DFT results

[r2SCAN meta-GGA] a-In–Ga–Zn–O with cation ratio In:Ga:Zn = 1:4:1, O atom (bonded to 1 In and 2 Ga; 3.31 Å from the defect) at an O vacancy (charge +2; the missing O was bonded to 1 Ga and 2 Zn; nearest metals Ga at 2.2 Å, Zn at 2.4 Å, Zn at 2.6 Å, Ga at 3.2 Å and Ga at 3.5 Å) (remark: such values missed their lab check; a learned potential made the glass; includes a lasting rearrangement of the glass): NQCC C_Q for ¹⁷O = 5.98 MHz, ηQ = 0.26
[DFT (PBEsol)] B interface diffusion at the Rh(111) ∥ α-quartz SiO2(0001) CSL interface (O-terminated), domain-matched at 13:4 surface unit cells, 13.9° twist, SiO2 carrying strains of -1.5% and -1.5% (remark: the same calculation in r2SCAN missed its lab check; an idealized interface; metastable, as the host can rebuild around the defect; some host atoms leave their sites in the lowest form): ΔE for moving the solute from its most stable bulk Rh site to the segregation site (negative = downhill) = -3.02 eV
[rev-vdW-DF2] reaction AlH3(N(CH3)3)* → AlH3* + N(CH3)3* on Al-terminated RuAl(100) precovered with 2.5 acac per nm², 1.61 nm² cell, acac: acetylacetonate (remark: the barrier may be too high, as the path starts above the reactants' lowest state): length of the breaking Al-N bond in the transition state = 3.20 angstrom, rigid-slab imaginary frequency at the first-order saddle point, given as a positive number = 20 cm^-1, net Bader charge on the adsorbate in the activated complex = -0.39 e, ΔZPE‡ (forward) = -0.12 eV
[rev-vdW-DF2 + harmonic transition-state theory] inward diffusion of C at the Al-terminated γ-TiAl(110) surface, indices of the four-atom cell, 1.5 C atoms/nm², from its most stable site up to 2.15 Å deep to that 2.15 to 5 Å deep (remark: not checked against measurements; a whole plane shifted sideways, so it may depend on the slab's size): lg(k/s⁻¹) at 200 °C = -13.2, lg(k/s⁻¹) at 300 °C = -8.5, lg(k/s⁻¹) at 400 °C = -5.3
[HSE06 hybrid DFT] MgO (Fm-3m, No. 225), N_{O}-N_{O}, charge +1, spin 1/2, about D2h symmetry, nucleus: N with 1 N at 1.47 Å and 4 Mg at 1.97 to 2.25 Å, part of the defect and with the most spin, mean of 2 alike (remark: this charge is never the stable one): a_iso(¹⁴N) = 13.2 MHz, axial part b of the ¹⁴N hyperfine interaction (A∥ = a_iso + 2b) = 22.3 MHz, e²Qq/h (¹⁴N) = -5.65 MHz, quadrupolar asymmetry parameter ηQ = 0.72, net spin within the atom's Voronoi cell = 0.425 electrons, s contribution to the site's PAW-sphere spin magnetisation = 0.010 electrons
[transition-state theory on RPBE-D3(0) on r2SCAN+rVV10 geometries] F/1H-WS2 (one F atom, free-standing monolayer, one top-side V_S) (remark: not checked against measurements; bonds of the sheet break open; the atom probably desorbs more easily than it passes; rough, by a factor of ten or more; no tunnelling): log10 of the rate of crossing the barrier through the sheet in s⁻¹, from where it lands from above, 25 °C = -89.7, log10 of the rate of crossing the barrier through the sheet in s⁻¹, from where it lands from above, 400 °C = -32.7
[r2SCAN meta-GGA] Cl at the (21-31) twin boundary in hcp Ru, one solute atom per 0.93 nm² (remark: this method missed its lab check): ΔE_seg for the most stable segregation site, bulk Ru substitutional reference (negative = attractive) = -2.43 eV
[r2SCAN on HSE06 geometries] hexagonal La2O3 (P-3m1, No. 164), N_{O}-N_{O}, charge +1, spin 1/2, on the O site with 6 La at a mean 2.73 Å and the O site with 4 La at a mean 2.39 Å, about Cs symmetry, nucleus: La with 2 N at 2.34 to 2.70 Å and 5 O at 2.35 to 3.01 Å, 2.7 Å from the atom with the most spin, mean of 2 alike (remark: this charge is never the stable one; the isotropic part lacks core polarization): isotropic part of the ¹³⁹La hyperfine tensor = 1.12 MHz, axial component T of the ¹³⁹La A-tensor (A∥ = a_iso + 2T) = 5.11 MHz
[r2SCAN meta-GGA] TiN (Fm-3m), Rh on N's site (remark: not checked against measurements): heat of solution of rhodium (references: bulk Rh, N2) = 6.99 eV
[harmonic transition-state theory on rev-vdW-DF2] MoOCl3* dissociation to MoOCl2* + Cl* on CH3/Mo(110) with 7.1 CH3 species/nm², simulation cell of 1.12 nm² in the surface plane (remark: this method missed its lab check on clean surfaces' barriers; the barrier may be too high, as the path starts above the reactants' lowest state; the saddle has no imaginary mode on a rigid slab; the layer rearranges into a higher form than its reference, and a lower one may exist; an earlier saddle may be higher; may be too fast, as any rise to the separated fragments isn't counted): decadic logarithm of the reactive sticking coefficient at 300 °C in the absence of blocking by the layer = 0.0
[r2SCAN+rVV10] amorphous GeS2, reaction S-S + HBr → S-Br + H-S of one molecule with one S-S bond, at one 2.06 Å bond picked as typical, with the attacked S bonded to 1 S and 1 Ge, and the leaving S to 1 S and 1 Ge at an angle of 94° to the bond, in the product (remark: a learned potential made the glass): q_Bader(attacked S) = -0.24 e, atoms-in-molecules (AIM) net charge of the leaving sulfur = -0.24 e, Bader charge on the Br atom of the molecule = -0.16 e, net Bader charge on the transferring H = 0.00 e
[r2SCAN on HSE06 geometries] monoclinic ZrO2 (P21/c), Al on Zr's site next to Ta on Zr's site, charge -1, spin 1/2, about C1 symmetry, nucleus: Zr with 7 O at 2.04 to 2.28 Å, 3.4 Å from the atom with the most spin (remark: not checked against measurements): CQ(⁹¹Zr) = -20.0 MHz
[DFT (PBEsol)] W adatom on pseudomorphic 2 ML Cu/Ir(111) (remark: not checked against measurements; the adatom is metastable, as it's lower once it enters or rearranges the surface; it may sink or react before it hops; it's partly embedded in the top layer; functionals disagree on its spin; the added element's arrangement is assumed): Ed (hopping, easiest direction) = 0.688 eV, exchange diffusion barrier with a surface atom = 0.090 eV
[r2SCAN meta-GGA] AlP (F-43m, No. 216), under [100] uniaxial tensile stress: transverse strain along [010] at 30% tensile strain = -5.0 %
[PBEsol ΔSCF on r2SCAN+rVV10 geometries] AlN(0001) with 3/4 ML of F (1 ML = one per top-layer Al atom), Cl atom (bonded to Si, and to Al of the surface; Cl-Si 2.09 Å, Cl-surface Al 2.38 Å) of intact adsorbed SiCl4, surface coverage 1.00 nm⁻² (remark: its lab check passed, but had no case like this; the slab has an unscreened polarization field; the slab's own field lowers the top's lines by roughly 0.55 eV against the substrate's; at best metastable, as a reacted form is lower; a bond of the surface opens): Cl 2p3/2 BE (vs. E_vac of the adsorbate-free surface, one-point calibration to experiment) = 206.98 eV
[harmonic transition-state theory on RPBE//rev-vdW-DF2] decomposition of surface-bound WCl3 to surface-bound WCl2 and chlorine adatom on W(110) (remark: the saddle is mainly another motion than the bond's breaking): base-10 logarithm of the forward reaction rate constant in s⁻¹ at 200 °C = 6.9, base-10 logarithm of the forward reaction rate constant in s⁻¹ at 300 °C = 7.9, base-10 logarithm of the forward reaction rate constant in s⁻¹ at 400 °C = 8.6, log₁₀(k_−1/s⁻¹), reverse step, per site with θ = 1 for each reacting adsorbate, T = 300 °C = 2.1
[HSE06 on r2SCAN geometries] amorphous ternary oxide containing indium and gallium in a mole ratio of 1 to 2, Ga atom (bonded to 5 O at 1.86 to 2.03 Å), defect-free, melt-quenched sample 8 (remark: such values missed their lab check; a learned potential made the glass; the sign means little, as η is near 1): ⁷¹Ga quadrupole coupling constant (C_Q) = 13.4 MHz
[r2SCAN+rVV10 on rev-vdW-DF2 geometries] bare GaN(10-10), ordered monolayer of the thiol C4H10S (R-SH → RS* + H*, R = butyl, H* on a surface anion), 2.43 molecules per nm², 2 per cell (remark: this kind of calculation missed its lab check; such changes were mostly too negative): work function shift ΔΦ on coating (vacuum-level step, excluding band bending) = -0.85 eV
[r2SCAN meta-GGA] zincblende GaP, point defect Sb_{Ga}, charge 0, atom: Ga with 4 P at 2.36 to 2.39 Å, 4.1 Å from the defect: ground-state Bader charge of Ga = 0.80 e, shift in the QTAIM atomic charge of Ga from its value in the defect-free crystal = 0.00 e
[PBEsol ΔSCF on r2SCAN+rVV10 geometries] clean (001)-oriented monoclinic HfO2 surface, P atom (bonded to 3 H, and to Hf of the surface) of intact adsorbed PH3, surface coverage 0.95 nm⁻² (remark: its lab check passed, but had no case like this; the surface is metastable, as it has a lower form): P 2p3/2 BE (vs. E_vac of the adsorbate-free surface, one-point calibration to experiment) = 136.92 eV
[r2SCAN+rVV10] antipolar orthorhombic (Pbca) Hf0.5Zr0.5O2 with Ce on 6.25% of the cation sites, clamped to the polar phase's (001) plane at +3% biaxial strain, in its own lowest orientation, one quasi-random Hf15Zr15Ce2O64 cell (remark: not checked against measurements): energy relative to the polar o-phase (Pca2_1) film = -19.9 meV per formula unit
[harmonic transition-state theory on rev-vdW-DF2] dissociation step Ti(CH3)Cl3(a) → TiCl3(a) + CH3(a) on the Al-terminated Al3Ti(110) slab with extra Al preadsorbed at an areal density of 17.1 nm⁻², simulation cell of 1.4 nm² in the surface plane (remark: this method missed its lab check on clean surfaces' barriers; the path may rise further; only an estimate, as no saddle converged; may be too fast, as any rise to the separated fragments isn't counted): base-10 logarithm of the forward reaction rate constant in s⁻¹ at 200 °C = 10.5, base-10 logarithm of the forward reaction rate constant in s⁻¹ at 300 °C = 10.7, base-10 logarithm of the forward reaction rate constant in s⁻¹ at 400 °C = 10.9, log10 of the reactive sticking probability at 300 °C = -1.3
[r2SCAN meta-GGA] Cr segregant at the Ti-terminated Mo(110)/TiN(111) coincidence interface, substitutional at the most loosely packed Mo site, 0.98 nm² per solute, 14:13 supercell matching, rotation 0.8°, in-plane strain in TiN of 0.2% and -2.7% (remark: not checked against measurements; an idealized interface, with no sites tried inside the TiN): segregation energy ΔE_seg from a bulk Mo substitutional site (negative if bound) = 0.01 eV
[HISS] alpha-Al2O3 (R-3c), Nb on Al's site, net spin 0 μB at charge +2 and 1 μB at charge +1: mass-weighted structural difference ΔQ = (Σ mi ΔR_i²)^½ between charge states +2 and +1 = 1.15 amu^½ Å, maximum atomic displacement between charge states +2 and +1 = 0.11 angstrom
[rev-vdW-DF2] adsorbate-free wurtzite-structure ZnO(10-10), ordered monolayer of the carboxylic acid C13H23F3O2 (R-COOH → RCOO* + H*, R = 12,12,12-trifluorododecyl, H* on a surface anion), coverage 2.39 molecules nm⁻², 2 per surface cell (remark: this kind of calculation missed its lab check): monolayer height, measured from the uncoated surface's highest atom to the molecules' highest atom with H omitted = 10.3 angstrom
[DD-RSH-CAM] Mg3CdTe4 (P-43m, No. 215), point defect Be_{Cd}, ordered alloy (remark: a charge may not be stable; a further charge may be stable): maximum stable charge state, q_max = 2 e, lowest stable defect charge state = 0.00 e
[RPBE//rev-vdW-DF2] heterogeneous reaction TiF4(gas) + 4 SiCl4(gas) + 8 H2(gas) → TiSi2(solid) + 2 SiF2(gas) + 16 HCl(gas) (remark: this method missed its lab check, putting depositions too far uphill): ZPE-uncorrected reaction energy (electronic energies only) = 13.35 eV, free energy change of the reaction at 200 °C, 1 bar of each gas = 9.21 eV, free energy change of the reaction at 300 °C, 1 bar of each gas = 8.35 eV, free energy change of the reaction at 400 °C, 1 bar of each gas = 7.51 eV
[r2SCAN meta-GGA] amorphous ternary oxide containing gallium and zinc in a mole ratio of 5 to 1, O atom (bonded to 2 Ga and 1 Zn; 3.20 Å from the defect) (the higher in coupling of 2 such) at an O vacancy (charge 0; the missing O was bonded to 2 Ga and 1 Zn; nearest metals Zn at 1.6 Å, Ga at 1.7 Å, Ga at 1.7 Å, Ga at 3.2 Å and Ga at 3.7 Å) (remark: such values missed their lab check; a learned potential made the glass): NQCC C_Q for ¹⁷O = 5.04 MHz, ηQ = 0.78
[r2SCAN+rVV10] bare β-Si3N4(0001), reaction SiH3* → SiH2* + H* (further dissociation; following SiH3(NiPr2) → SiH3* + NiPr2*; the grafted Si is bonded to one N of the surface), periodic cell with a 1.50 nm² cross section: TS bond length of the new Si-N bond = 2.46 angstrom, TS bond length of the scissile Si-H bond = 1.81 angstrom
[RPBE on r2SCAN geometries] VN (P-6m2, No. 187), tin diffusing by the vacancy mechanism, N-site species + V_N pair, chemical-potential range cut off by elemental precipitation or spontaneous vacancies, stability against other compounds not imposed (remark: the same calculation in r2SCAN missed its lab check; a structure wasn't relaxed in its final electronic state; an upper bound; diffusion in real samples may be far faster): V-rich activation energy for diffusion via equilibrium vacancies = 3.73 eV, N-rich activation energy for diffusion via equilibrium vacancies = 5.68 eV
[transition-state theory on r2SCAN+rVV10] stepped silicon (001)-(2×1) surface, rebonded SB edge structure, all other surface sites capped by H, reaction SiH3Cl(g) → SiH2Cl* + H* (dissociative adsorption) at the two atoms of the upper terrace's last dimer (bare Si and bare Si), 4.73 nm² slab cell (remark: this method missed its lab check on barriers): log10 r (r in s⁻¹ per free site), from the gas phase at 1 Torr and 400 °C = 1.5, log10 r (r in s⁻¹ per free site), from the gas phase at 1 Torr and 600 °C = 1.6, log10 r (r in s⁻¹ per free site), from the gas phase at 1 Torr and 800 °C = 1.7, log10 r (r in s⁻¹ per free site), from the gas phase at 1 Torr and 1000 °C = 1.8, log10 k_ads→TS (k in s⁻¹) at 400 °C = 9.1, log10 k_ads→TS (k in s⁻¹) at 600 °C = 9.5
[ωB97M-V/SMD//B3LYP-D4] the aqueous cleavage of the Si-Si bond of SiF3-SiH2OH (a cluster model of silicon) by HF2⁻, 3 further explicit waters, etchant at 1 mol/L, associative path (remark: this method missed its lab check): electronic energy of the reactant complex relative to the isolated reactants = -54.3 kJ mol⁻¹, electronic energy of the first transition state (Si-F bond formation) relative to the separated reactants = -55.5 kJ mol⁻¹, electronic energy ΔE of the first intermediate (an adduct) with the separated reactants as zero = -93.5 kJ mol⁻¹, ΔE(TS2) relative to separated reactants, Si-F bond formation with H transfer = -71.9 kJ mol⁻¹, INT2 (adduct) electronic energy relative to infinitely separated reactants = -90.6 kJ mol⁻¹, electronic energy of the third transition state relative to the separated reactants (Si-Si breaks) = -45.2 kJ/mol